α-AlF3(01-12) at its fivefold site, reaction Al(HCOO)3* → Al vacancy + Al(HCOO)3(g) at a top Al atom (originally bonded to 5 F), 1.92 nm² cell
functional: HSE06-D3(BJ)//r2SCAN+rVV10
remark: not checked against measurements; a state may be metastable
desorption energy (E_des) of the etch product: 4.67 eV

amorphous 10:1:1 indium-gallium-zinc oxide, In atom (bonded to 4 O at 2.01 to 2.10 Å), quenched sample no. 4, free of defects
functional: HSE06 on r2SCAN geometries
remark: such values missed their lab check, which had only other elements; a learned potential made the glass
nuclear quadrupole interaction constant C_Q(¹¹⁵In): 349 MHz